* CdZn5Se2Te4 (P3m1): SCAN harmonic mean of the directional hole effective masses 0.306 m_e